Q: What does r2SCAN with a full core hole give for an O atom (neighbours Ga at 1.82 Å (which has 4 O), Zn at 1.96 Å (4 O), In at 2.05 Å (5 O)) in amorphous InGaZnO4 of low density (5.53 g/cm³) (defect-free, quenched sample 2, 1 eV broadening, energy scale calibrated to ZnO's measured peak) (remark: not checked against measurements; a learned potential made the glass)?
A: The O K-edge XANES peak height (absolute cross section, peak 1 of 3) is 1.05 Mb, the O K-edge absorption cross section at the 2nd of 3 peaks is 0.87 Mb and the peak absorption cross section σ_peak at the oxygen K edge (3rd peak out of 3) is 0.39 Mb.